## near-interface Si dangling bond with three C back-bonds at SiO$_2$ on both polar faces of 4H-SiC, in model 3, 0.6 Å into the 4H-SiC from interface 1, the Si face, (0001), of 4H-SiC against SiO2, total charge 0, reaction: Si• + H2O → Si-OH + H
RPBE results
remark: one path at one site in one model; the released atom ends up bonded, not free; the top is that of the reactants' approach, before the bond breaks; not checked against measurements
transition-state energy relative to the isolated neutral dangling bond and gas-phase H$_2$O: 0.31 eV